Task: estimate the SOGGA result for K substituting for Sr in SrCu2O3 in Cmmm (1 in 9).
Answer: near-Fermi-level density of states (DOS, window half-width ≈ 0.4 eV) 0.305 states/eV per atom

Task: estimate the vdW-DF3-opt2 result for Zn5Au2Ca in Immm.
Answer: near-Fermi-level density of states (DOS, window half-width ≈ 0.4 eV) 0.382 states/eV per atom